r²SCAN gives the (10-10) surface of NiPtBa₆ [P-31c, No. 163] (13.2-Å-thick slab) a density of electronic states g(E) within roughly 0.2 eV on either side of the Fermi level of 0.830 states/eV per atom.

HSE06 predicts that the (100) surface of Pt₃Nb [Pmmn, No. 59] (9.1-Å-thick slab) has a density of electronic states g(E) within roughly 0.2 eV on either side of the Fermi level of 0.448 states/eV per atom.

HSE06 predicts that the (110) surface of AgPdYMg [F-43m, No. 216] (21.6-Å-thick slab) has a density of electronic states g(E) within roughly 0.2 eV on either side of the Fermi level of 0.570 states/eV per atom.

r²SCAN predicts that the (100) surface of NiPdFe [I4mm, No. 107] (5.2-Å-thick slab) has a density of electronic states g(E) within roughly 0.2 eV on either side of the Fermi level of 0.774 states/eV per atom, a spin polarization near E_F of -62.92 % and a max. atomic spin moment m_s of 3.184 μB.

r²SCAN predicts that Al₃CuNi₂Y₃ [P-62m, No. 189] has a density of electronic states g(E) within roughly 0.2 eV on either side of the Fermi level of 0.610 states/eV per atom.

PBEsol predicts that the (100) surface of CoRu₃Sc₄ [I4/mmm, No. 139] (11.1-Å-thick slab) has a density of electronic states g(E) within roughly 0.2 eV on either side of the Fermi level of 0.856 states/eV per atom.

r2SCAN+rVV10 gives the (10-10) surface of In₂ZnMg₆ [P-62m, No. 189] (21.0-Å-thick slab) (remark: doubtful) a density of electronic states g(E) within roughly 0.2 eV on either side of the Fermi level of 0.372 states/eV per atom.

r²SCAN gives the (100) surface of W₃TiN₄ [Imm2, No. 44] (4.3-Å-thick slab) a density of electronic states g(E) within roughly 0.2 eV on either side of the Fermi level of 0.789 states/eV per atom.

vdW-DF2 gives the (001) surface of RhLaGe₂ [Cmcm, No. 63] (4.3-Å-thick slab) a density of electronic states g(E) within roughly 0.2 eV on either side of the Fermi level of 0.887 states/eV per atom.

LDA gives the (110) surface of FeAs₄ [C2/m, No. 12] (10.5-Å-thick slab) a density of electronic states g(E) within roughly 0.2 eV on either side of the Fermi level of 0.499 states/eV per atom.

WC gives the (110) surface of AgCu9 [Pmmm] (4.2 Å film) a density of electronic states g(E) within roughly 0.2 eV on either side of the Fermi level of 0.279 states/eV per atom.

PBEsol predicts that Cu₂Ag₇ [C2/m, No. 12] has a density of electronic states g(E) within roughly 0.2 eV on either side of the Fermi level of 0.266 states/eV per atom.

r2SCAN+SOC gives the (100) surface of CdNaK₂F₆ [I4/m, No. 87] (6.0-Å-thick slab) (remark: doubtful: the average over energy may be far from the value at the Fermi level itself, and can even change the other way) a density of electronic states g(E) within roughly 0.2 eV on either side of the Fermi level of 1.102 states/eV per atom.

vdW-DF-cx gives La2IrAg [R-3m] (remark: doubtful) a density of electronic states g(E) within roughly 0.2 eV on either side of the Fermi level of 0.415 states/eV per atom.

HSEsol+SOC gives PtRh₂Ir [P4/mmm, No. 123] a density of electronic states g(E) within roughly 0.2 eV on either side of the Fermi level of 0.834 states/eV per atom and an average Fermi velocity of 5.356 10⁵ m/s.

EV93 gives the (110) surface of Ni₂MgH₃ [Cmce, No. 64] (8.0-Å-thick slab) a density of electronic states g(E) within roughly 0.2 eV on either side of the Fermi level of 0.309 states/eV per atom.